DFT results

r²SCAN+D3(BJ) run on AgPbI₃ (#36), freestanding sheet, layer count 2 finished: energy of cleavage = 0.20 J/m²
SevenNet-l3i5+D3(BJ) (machine-learned potential) run on Sr₂TeBr₂ (#166), freestanding sheet, layer count 2 finished: energy of cleavage = 0.19 J/m²